First-principles data

Compound, Space group, System, Method, Result
Ba2SrSn2As4, C2/m, 119Sn Mössbauer spectrum, r2SCAN+rVV10, isomer shift against CaSnO3 or SnO2 (Sn) 2.45 mm/s; quadrupole splitting (Sn) 1.57 mm/s; field gradient Vzz (Sn) -18.1 ×10²¹ V/m²; field gradient's asymmetry (Sn) 0.53
tin(II) phosphite, Cc, 119Sn Mössbauer spectroscopy, r2SCAN+rVV10, isomer shift against CaSnO3 or SnO2 (Sn) 3.29 mm/s; quadrupole splitting (Sn) 2.05 mm/s; field gradient Vzz (Sn) -24.6 ×10²¹ V/m²; field gradient's asymmetry (Sn) 0.21
Ni21Sn2B6, Fm-3m, 119Sn Mössbauer spectrum, r2SCAN meta-GGA, isomer shift against CaSnO3 or SnO2 (Sn) 1.26 mm/s; quadrupole splitting (Sn) 0.00 mm/s
SnKRbSe₃, P-1, 119Sn Mössbauer spectroscopy, r2SCAN+rVV10, isomer shift against CaSnO3 or SnO2 (Sn) 1.51 mm/s; quadrupole splitting (Sn) 1.14 mm/s; field gradient Vzz (Sn) 12.0 ×10²¹ V/m²; field gradient's asymmetry (Sn) 0.98
Sr2MgSnO5, Cmc21, 119Sn Mössbauer spectrum, r2SCAN meta-GGA, isomer shift against CaSnO3 or SnO2 (Sn) 0.33 mm/s; quadrupole splitting (Sn) -1.07 mm/s; field gradient Vzz (Sn) 11.4 ×10²¹ V/m²; field gradient's asymmetry (Sn) 0.94
Sn₃IrRh₂La₃, P-62m, 119Sn Mössbauer spectroscopy, r2SCAN meta-GGA, isomer shift against CaSnO3 or SnO2 (Sn) 1.79 mm/s; quadrupole splitting (Sn) 0.66 mm/s; field gradient Vzz (Sn) -7.59 ×10²¹ V/m²; field gradient's asymmetry (Sn) 0.57
SnPbCl₆, R-3, 119Sn Mössbauer spectroscopy, r2SCAN+rVV10, isomer shift against CaSnO3 or SnO2 (Sn) 0.69 mm/s; quadrupole splitting (Sn) -0.01 mm/s; field gradient Vzz (Sn) 0.087 ×10²¹ V/m²; field gradient's asymmetry (Sn) 0.00
SnCdGeBr₆, P-31c, 119Sn Mössbauer spectroscopy, r2SCAN+rVV10, isomer shift against CaSnO3 or SnO2 (Sn) 4.18 mm/s; quadrupole splitting (Sn) -0.03 mm/s; field gradient Vzz (Sn) 0.38 ×10²¹ V/m²; field gradient's asymmetry (Sn) 0.00
SnPd₂Y₅, I4/mcm, 119Sn Mössbauer spectroscopy, r2SCAN meta-GGA, isomer shift against CaSnO3 or SnO2 (Sn) 1.71 mm/s; quadrupole splitting (Sn) 0.14 mm/s; field gradient Vzz (Sn) -1.75 ×10²¹ V/m²; field gradient's asymmetry (Sn) 0.00
SnNpRb₂Se₄, P2/m, 119Sn Mössbauer spectroscopy, r2SCAN+rVV10, isomer shift against CaSnO3 or SnO2 (Sn) 3.76 mm/s; quadrupole splitting (Sn) -0.16 mm/s; field gradient Vzz (Sn) 1.98 ×10²¹ V/m²; field gradient's asymmetry (Sn) 0.02
SnAgCu, F-43m, 119Sn Mössbauer spectroscopy, r2SCAN meta-GGA, isomer shift against CaSnO3 or SnO2 (Sn) 2.05 mm/s; quadrupole splitting (Sn) 0.00 mm/s
SnCuCa, P-6m2, 119Sn Mössbauer spectroscopy, r2SCAN meta-GGA, isomer shift against CaSnO3 or SnO2 (Sn) 1.88 mm/s; quadrupole splitting (Sn) -1.85 mm/s; field gradient Vzz (Sn) 22.3 ×10²¹ V/m²; field gradient's asymmetry (Sn) 0.00
stannite-type SnHgCu₂Te₄, -, 119Sn Mössbauer spectroscopy, r2SCAN+rVV10, isomer shift against CaSnO3 or SnO2 (Sn) 2.09 mm/s; quadrupole splitting (Sn) 0.12 mm/s; field gradient Vzz (Sn) -1.44 ×10²¹ V/m²; field gradient's asymmetry (Sn) 0.00
SnSc₂P, R-3m, 119Sn Mössbauer spectroscopy, r2SCAN meta-GGA, isomer shift against CaSnO3 or SnO2 (Sn) 2.16 mm/s; quadrupole splitting (Sn) 2.64 mm/s; field gradient Vzz (Sn) -31.8 ×10²¹ V/m²; field gradient's asymmetry (Sn) 0.00
Sn₂La₅NTe, P4/mmm, 119Sn Mössbauer spectroscopy, r2SCAN+rVV10, isomer shift against CaSnO3 or SnO2 (Sn) 1.84 mm/s; quadrupole splitting (Sn) 0.01 mm/s; field gradient Vzz (Sn) -0.14 ×10²¹ V/m²; field gradient's asymmetry (Sn) 0.00
SnMn₃Cl₈, R-3m, 119Sn Mössbauer spectroscopy, r2SCAN+rVV10, isomer shift against CaSnO3 or SnO2 (Sn) 4.43 mm/s; quadrupole splitting (Sn) -0.33 mm/s; field gradient Vzz (Sn) 3.93 ×10²¹ V/m²; field gradient's asymmetry (Sn) 0.00